Task: estimate the harmonic transition-state theory on rev-vdW-DF2 result for the surface reaction cyclo[CH2CH2CH2CHCHCH](ads) → chd(ads) + H(ads) on Rh(211) (chd: 1,3-cyclohexadiene) (remark: this method missed its lab check on barriers).
Answer: log10 of the forward rate constant in s⁻¹ at 200 °C 10.8, log10 of the forward rate constant in s⁻¹ at 300 °C 11.1, log10 of the forward rate constant in s⁻¹ at 400 °C 11.4 and log10 of the reverse rate constant in s⁻¹ at 300 °C, per site at unit coverages 7.1

Q: What does harmonic transition-state theory on r²SCAN+rVV10//rev-vdW-DF2 give for CH3OH(a) → CH2OH(a) + H(a) on the Si-terminated (112) face of the tetragonal polymorph of MoSi2 (remark: the same calculation in rev-vdW-DF2 missed its lab check on barriers)?
A: The log10 of the forward rate constant in s⁻¹ at 200 °C is -4.7, the log10 of the forward rate constant in s⁻¹ at 300 °C is -1.6, the log10 of the forward rate constant in s⁻¹ at 400 °C is 0.5, the log10 of the reverse rate constant in s⁻¹ at 300 °C, per site at unit coverages is -5.9 and the log₁₀ of the surface reaction probability per collision from the gas phase at 300 °C is -11.1.

Q: What does harmonic transition-state theory on rev-vdW-DF2 give for (CH3)3CNH2* decomposition to CH3C(CH2)(CH3)NH2* + H* over Mo/N-terminated β-Mo2N(001) (remark: this method missed its lab check on barriers)?
A: The log10 of the forward rate constant in s⁻¹ at 200 °C is 6.7, the log10 of the forward rate constant in s⁻¹ at 300 °C is 7.6, the log10 of the forward rate constant in s⁻¹ at 400 °C is 8.3, the log10 of the reverse rate constant in s⁻¹ at 300 °C, per site at unit coverages is 5.2 and the log₁₀ of the surface reaction probability per collision from the gas phase at 300 °C is 0.0.

Q: What does harmonic transition-state theory on optB88-vdW//rev-vdW-DF2 give for the reaction WF3* → WF2* + F* on Si-terminated tetragonal WSi2(112) (remark: the same calculation in rev-vdW-DF2 missed its lab check on barriers; further bonds break past the saddle)?
A: The log10 of the forward rate constant in s⁻¹ at 200 °C is 12.6, the log10 of the forward rate constant in s⁻¹ at 300 °C is 12.6, the log10 of the forward rate constant in s⁻¹ at 400 °C is 12.7 and the log10 of the reverse rate constant in s⁻¹ at 300 °C, per site at unit coverages is 0.0.